r2SCAN+rVV10 run on uncovered Ta(110) surface, reaction Me* → CH2* + H* (ligand's decomposition on a metal; following CH4 → Me* + H), periodic surface cell, 1.23 nm² finished: d(C–H) at the TS (bond cleaved) = 1.46 Å, lower bound on the imaginary frequency of the transition state = 947 cm^-1
r2SCAN+rVV10 run on InN (10-10) surface, otherwise clean, reaction In(CH3)2* + H* → InCH3* + CH4(g) (elimination from an adsorbed fragment; the group's CH3 leaves with the other site's H) at two bonded surface atoms (In-H and N-In(CH3)2), periodic surface cell, 1.61 nm² (remark: the surface rearranged as it relaxed) finished: transition-state interatomic distance of the C–H bond made in the reaction = 1.51 Å, d(In–C) at the TS (bond cleaved) = 2.39 Å, d(In–H) at the TS (bond cleaved) = 1.99 Å, lower bound on the imaginary frequency of the transition state = 1280 cm^-1